First-principles data

* AlGe<sub>2</sub>O<sub>6</sub>Ta, Bi substitutional on Ge (Bi<sub>Ge</sub>) in a sheet, on 1 of 6 sublattice sites: DFT (LDA) (remark: doubtful: it includes the strain energy of another functional's geometry) substitution energy 2.17 eV
* IrNaS<sub>2</sub> in P-3m1, no. 164: vdW-DF3-opt2 calculated smallest direct gap 1.183 eV